DFT results

formula, system, functional, remark, result
non-crystalline HfO2 with 6.7 surface OH groups per square nanometer, "reaction O-H* + HfCl4 → O-HfCl3* + HCl at a full inhibitor layer of benzoic acid (bound by PhCOOH + OH* → C7H5O2* + H2O; 5.0 per nm²), less one molecule per cell,, A = 1.19 nm² per cell", r2SCAN+rVV10, "not checked against measurements; a surface atom is drawn up, over an unknown barrier; one patch of a glass that a learned potential made; the inhibitors move aside, over an unknown barrier", reaction energy (from the separated reactants to the separated products) 0.32 eV
amorphous SiO2 with 4.1 OH per nm², "reaction C6H15Si* + H2O → C6H16OSi + H* at a full inhibitor layer of butyl(dimethylamino)dimethylsilane (bound by SiMe2(nBu)(NMe2) + H* → SiC6H15* + C2H7N; 2.1 per nm²), 1.45 nm² cell, gas at 10 Pa", transition-state theory on optB88-vdW//r2SCAN+rVV10, r2SCAN+rVV10 missed its lab check on layers' densities and losses; a higher saddle may lie on the way; one patch of a glass that a learned potential made; the slab has a lower form, Arrhenius activation energy of the reaction from the adsorbed state (250 °C) 1.36 eV; log10 of the rate constant of the reaction from the adsorbed state in s⁻¹ (250 °C) -0.7; log10 of the reverse rate constant in s⁻¹ (250 °C) 0.7; log10 of the reaction probability per collision (250 °C) -13.7
pristine Cu(111), "reaction Ru(tmm)(CO)3 → Ru(tmm)(CO)2* + CO* (Ru(tmm)(CO)3 = tricarbonyl(trimethylenemethane)ruthenium) at a full inhibitor layer of 2,2,6,6-tetramethyl-3,5-heptanedione (enol) (bound by Hthd → C11H19O2* + ½ H2; 1.3 per nm²), less one molecule per cell,, 10 Pa gas pressure, 1.48 nm² cell", transition-state theory on r2SCAN+rVV10, "not checked against measurements; an unconfirmed saddle; the inhibitors move aside, over an unknown barrier; with estimated vibrations", log10 of the reverse rate constant in s⁻¹ (250 °C) 3.4
pristine W(110), "triethylaluminium adsorbed on a full inhibitor layer of butanethiol (bound by BuSH → C4H9S* + ½ H2; 6.1 per nm²), less one molecule per cell,, A = 1.48 nm² per cell", transition-state theory on r2SCAN+rVV10, not checked against measurements; the reference layer relaxed to a lower form; with estimated vibrations, Arrhenius activation energy of molecular desorption (250 °C) 0.49 eV; log10 of the prefactor of molecular desorption in s⁻¹ (250 °C) 17.5; log10 of the rate constant of molecular desorption in s⁻¹ (150 °C) 11.7; log10 of the rate constant of molecular desorption in s⁻¹ (250 °C) 12.8
bare Ru(0001), "tricarbonyl(trimethylenemethane)ruthenium adsorbed on a full inhibitor layer of p-toluidine (bound by toluidine → C7H8N* + ½ H2; 1.9 per nm²), 1.57 nm² cell", transition-state theory on optB88-vdW//r2SCAN+rVV10, not checked against measurements; it binds more strongly between the inhibitors; rates may be too high at low temperature; with estimated vibrations, Arrhenius activation energy of molecular desorption (250 °C) 0.51 eV; log10 of the rate constant of molecular desorption in s⁻¹ (150 °C) 11.4; log10 of the rate constant of molecular desorption in s⁻¹ (250 °C) 12.6
bare TiN(100), "reaction Mo(CO)6 → Mo(CO)5* + CO* at a full inhibitor layer of pivalic acid (bound by tBuCOOH → C5H9O2* + ½ H2; 3.9 per nm²), less one molecule per cell,, 1.78 nm² cell, gas at 10 Pa", transition-state theory on r2SCAN+rVV10, not checked against measurements; its electronic state is in doubt; with estimated vibrations, Arrhenius activation energy of the reaction from the adsorbed state (250 °C) 2.56 eV; log10 of the prefactor of the reaction from the adsorbed state in s⁻¹ (250 °C) 10.6; log10 of the rate constant of the reaction from the adsorbed state in s⁻¹ (250 °C) -14.0; log10 of the reverse rate constant in s⁻¹ (250 °C) -5.3
pristine Mo(110), "reaction Si(OH)(OtBu)3 → Si(OH)(OtBu)2* + OtBu* (Si(OH)(OtBu)3 = tris(tert-butoxy)(hydroxy)silane) at a full inhibitor layer of (dimethylamino)trimethylsilane (bound by SiMe3(NMe2) → SiC5H14N* + ½ H2; 2.0 per nm²), A = 1.54 nm² per cell", r2SCAN+rVV10, "not checked against measurements; a product has no bond to the surface, and might desorb; other bonds change too; the inhibitors move aside, over an unknown barrier", reaction energy (from the separated reactants to the adsorbed products) 2.09 eV